Computed values

Task: estimate the HISS result for AgAlAsCl7 (P63mc).
Answer: theoretical bandgap energy Eg from HISS 4.66 eV and offset of the lowest direct gap above the band gap calculated with HISS 0.00 eV

Task: estimate the HISS result for Cs3ZnBr5 (I4/mcm).
Answer: theoretical bandgap energy Eg from HISS 5.59 eV and offset of the lowest direct gap above the band gap calculated with HISS 0.01 eV